Calculations on a random atom in non-crystalline Ga-Zn oxide of metal composition Ga:Zn = 1:5 (defectless) with HSE06 ΔSCF on r²SCAN geometries (remark: not checked against measurements; a learned potential made the glass) yield a ΔEB(Ga 2p) relative to the Ga average in the defect-free film (mean of 14 sites) of 0.05 eV, a Ga 2p binding energy minus its mean over Ga atoms in the defect-free film, lowest of 14 sites of -0.31 eV, a maximum ΔEB(Ga 2p) over 14 sites, referenced to the mean for Ga in the defect-free film of 0.21 eV, a 1σ spread of the Ga 2p core-level binding-energy shift over 14 sites of 0.16 eV, a ΔEB(O 1s) relative to the O average in the defect-free film (mean of 56 sites) of 0.11 eV and an O 1s binding energy minus its mean over O atoms in the defect-free film, lowest of 56 sites of -0.56 eV.
Calculations on a Ga atom (neighbours O at 1.83, 1.85 and 1.94 Å; H at 1.58 Å; nearest metal Ga at 2.95 Å; 1.58 Å from the defect) at interstitial H (charge -1; as H on metal; nearest metals Ga at 1.6 Å, Zn at 2.1 Å, Zn at 2.8 Å, Ga at 2.9 Å and Zn at 3.5 Å) in amorphous Ga-Zn oxide (Ga:Zn = 2:1) with r²SCAN ΔSCF (remark: not checked against measurements; a learned potential made the glass; usually not the lowest form at this charge; includes a lasting rearrangement of the glass; without the cell's charged background, about 0.2 eV higher per unit of positive charge) yield a ΔEB(Ga 2p) with respect to the pristine-film Ga average of -0.22 eV.
Calculations on a Ga atom (neighbours O at 1.81, 1.84, 1.85 and 1.85 Å; nearest metal In at 3.07 Å; 2.44 Å from the defect) at interstitial H (charge +1; as a hydroxyl; nearest metals Ga at 2.4 Å, In at 2.8 Å, Ga at 2.8 Å, In at 3.0 Å and Ga at 3.1 Å) in non-crystalline In-Ga oxide of metal composition In:Ga = 1:2 with r²SCAN ΔSCF (remark: not checked against measurements; a learned potential made the glass; without the cell's charged background, about 0.2 eV higher per unit of positive charge) yield a ΔEB(Ga 2p) with respect to the pristine-film Ga average of 0.12 eV.
Calculations on a Ga atom (bonded to 1 H at 1.83 Å and 4 N at 1.97 to 2.03 Å; bonded to the added H; 3.5 Å into the GaN from the interface at the Ga face (0001) of GaN) at interstitial H (charge -1; 2.9 Å into the GaN from the interface at the Ga face (0001) of GaN) in a stack of pseudomorphic Al0.25Ga0.75N on GaN(0001) with HSE06 ΔSCF (remark: atoms' shifts narrowly missed their lab check; one small model of the interface; the alloy is an ordered stand-in) yield a Ga 2p core-level shift (CLS) from the mean binding energy inside the GaN in the absence of the defect of -0.67 eV.
Calculations on a Ga atom (with a share of the trapped electrons; neighbours O at 1.83, 1.91 and 1.91 Å; nearest metal Ga at 2.52 Å; 1.5 Å from the defect) at an O vacancy with one H 2.8 Å away (charge -1; as H on metal; the missing O was bonded to 3 Ga; the metals nearest to the vacant site are Ga at 1.5 Å, Ga at 1.6 Å, Ga at 2.5 Å, Zn at 3.3 Å and Zn at 3.7 Å) in non-crystalline Ga-Zn oxide of metal composition Ga:Zn = 1:2 with r²SCAN ΔSCF (remark: not checked against measurements; a learned potential made the glass; metals trap two of the electrons, and in HSE06 such forms are almost never as stable as charge +1; without the cell's charged background, about 0.2 eV higher per unit of positive charge) yield a ΔEB(Ga 2p) with respect to the pristine-film Ga average of -0.32 eV.
Calculations on the F-Ga pair (F_O–Ga_Ge) in rutile germanium(IV) oxide (P4₂/mnm, No. 136) (charge 0, atom: Ga with 5 O at 1.87 to 1.94 Å and 1 F at 2.07 Å, part of the defect) with HSE06 ΔSCF on r²SCAN geometries (remark: such values missed their lab check, which had only other elements) yield a ΔEB(Ga 2p) relative to Ga_Ge (q = -1) of 0.76 eV.
With r²SCAN ΔSCF on HSE06 geometries, we obtain for a Ga atom (bonded to 1 O at 1.84 Å, 2 N at 2.00 to 2.03 Å and 1 Ga at 2.61 Å; 1.8 Å from the defect's centre; 0.8 Å into the GaN from the interface) at an N vacancy (charge -1; 0.6 Å into the GaN from the interface) in a stack of SiO2 on GaN(1-100) (remark: atoms' shifts narrowly missed their lab check; one small model of the interface) a Ga 2p core-level shift (CLS) from the mean binding energy inside the GaN in the absence of the defect of -0.96 eV.
With HSE06 ΔSCF on r²SCAN geometries, we obtain for a Ga atom (neighbours O at 1.76, 1.76 and 1.79 Å; nearest metal Zn at 2.90 Å; 2.37 Å from the defect) at an O vacancy (charge +2; the missing O was bonded to 2 In and 2 Ga; nearest metals Ga at 2.4 Å, In at 2.5 Å, Ga at 2.6 Å, In at 2.9 Å and In at 3.6 Å) in amorphous 2:3:1 indium-gallium-zinc oxide (remark: not checked against measurements; a learned potential made the glass; without the cell's charged background, about 0.2 eV higher per unit of positive charge) a ΔEB(Ga 2p) with respect to the pristine-film Ga average of 0.85 eV.
Calculations on a Ga atom (neighbours O at 1.77, 1.78 and 1.78 Å; nearest metal Ga at 3.05 Å; 2.4 Å from the defect) at an O vacancy (charge +2; the missing O was bonded to 1 In, 1 Ga and 1 Zn; nearest metals In at 2.1 Å, Ga at 2.4 Å, Zn at 2.7 Å, Ga at 3.6 Å and Ga at 3.7 Å) in amorphous InGaZnO4 (cooled at 3 K/ps) with HSE06 ΔSCF on r²SCAN geometries (remark: not checked against measurements; a learned potential made the glass; includes a lasting rearrangement of the glass; without the cell's charged background, about 0.2 eV higher per unit of positive charge) yield a ΔEB(Ga 2p) with respect to the pristine-film Ga average of 1.76 eV.
Calculations on a Ga atom (neighbours O at 1.85, 1.90 and 1.92 Å; H at 1.53 Å; nearest metal Zn at 2.90 Å; 1.53 Å from the defect) at an O vacancy holding two H (charge +2; as one H on metal and a hydroxyl; the missing O was bonded to 3 Ga; nearest metals Ga at 1.6 Å, Ga at 2.6 Å, Ga at 3.0 Å, Ga at 3.3 Å and Ga at 3.3 Å) in non-crystalline Ga-Zn oxide of metal composition Ga:Zn = 5:1 with LAK ΔSCF on r²SCAN geometries (remark: not checked against measurements; a learned potential made the glass; without the cell's charged background, about 0.2 eV higher per unit of positive charge) yield a ΔEB(Ga 2p) with respect to the pristine-film Ga average of 0.19 eV.
With r²SCAN ΔSCF, we obtain for a Ga atom (with a share of the trapped electrons; neighbours O at 1.84 and 1.84 Å; H at 1.79 Å; nearest metal Ga at 2.31 Å; 1.44 Å from the defect) at an O vacancy holding one H (charge -1; as H on metal; the missing O was bonded to 2 Ga and 1 Zn; nearest metals Ga at 1.4 Å, Ga at 2.0 Å, Zn at 2.0 Å, Ga at 3.3 Å and Ga at 3.5 Å) in non-crystalline Ga-Zn oxide of metal composition Ga:Zn = 1:1 (remark: not checked against measurements; a learned potential made the glass; metals trap two of the electrons; includes a lasting rearrangement of the glass; without the cell's charged background, about 0.2 eV higher per unit of positive charge) a ΔEB(Ga 2p) with respect to the pristine-film Ga average of -0.51 eV.
Calculations on a Ga atom (with a share of the trapped electrons; neighbours O at 1.89, 1.89 and 1.94 Å; nearest metal Ga at 2.49 Å; 4.55 Å from the defect) at an O vacancy holding one H (charge -1; as H on metal; the missing O was bonded to 3 Ga; nearest metals Ga at 1.6 Å, Ga at 1.8 Å, Ga at 2.5 Å, Ga at 3.4 Å and Ga at 3.6 Å) in non-crystalline In-Ga oxide of metal composition In:Ga = 1:5 with LAK ΔSCF on r²SCAN geometries (remark: not checked against measurements; a learned potential made the glass; metals trap two of the electrons, and in HSE06 such forms are almost never as stable as charge +1; without the cell's charged background, about 0.2 eV higher per unit of positive charge) yield a ΔEB(Ga 2p) with respect to the pristine-film Ga average of -0.52 eV.